DFT results

* Cu3Ca2Ge (P63/mmc), Ga incorporated on the Ge sublattice, substituted fraction x = 1/6: DFT-HSE06 (remark: doubtful: it includes the strain energy of another functional's geometry) energy of substitution 0.2 eV
* Al6Co5 (C2/m), Sn incorporated on the Al sublattice (12-fold site), substituted fraction x = 1/18: DFT-PBEsol energy of substitution 1.0 eV
* Pt3Co (Pm-3m), Ta incorporated on the Co sublattice, substituted fraction x = 1/8: r2SCAN+rVV10 (remark: doubtful: it includes the strain energy of another functional's geometry) energy of substitution -2.7 eV
* SnIn2Ni9 (P4/mmm), Pd incorporated on the Ni sublattice (site 1 of 4), substituted fraction x = 1/36: SOGGA (remark: doubtful: it includes the strain energy of another functional's geometry) energy of substitution -0.2 eV
* Ti2NbIn (Fm-3m), Pb substituting for In, 1 in 8: rMS-RPBEl (remark: doubtful: it includes the strain energy of another functional's geometry) energy of substitution 0.3 eV
* Al5GaSrBa4 (P-6m2), In incorporated on the Ga sublattice, substituted fraction x = 1/4: TM (remark: doubtful: it includes the strain energy of another functional's geometry) energy of substitution -0.4 eV
* WTe2 (tungsten ditelluride), S incorporated on the Te sublattice in a sheet, substituted fraction x = 1/24: MACE-MPA-0 (machine-learned potential) energy of substitution -1.2 eV
* TiSi2 (titanium disilicide) (P3212), Ga incorporated on the Ti sublattice, substituted fraction x = 1/9: DFT-HSE06 energy of substitution 3.6 eV
* BiBa2KO (P2/m), Cl incorporated on the O sublattice, substituted fraction x = 1/6: DFT-r2SCAN (remark: doubtful) energy of substitution 1.5 eV
* MnRhBi3 (C2/m), Zn substituting for Mn (10-fold site), 1 in 6: DFT-PBEsol energy of substitution -1.0 eV
* AgYSSe (P21), As incorporated on the Se sublattice, substituted fraction x = 1/8: DFT-PBEsol energy of substitution 2.1 eV
* SnS2 (tin disulfide) (I41/amd), Ca incorporated on the Sn sublattice, substituted fraction x = 1/8: DFT-r2SCAN energy of substitution -0.6 eV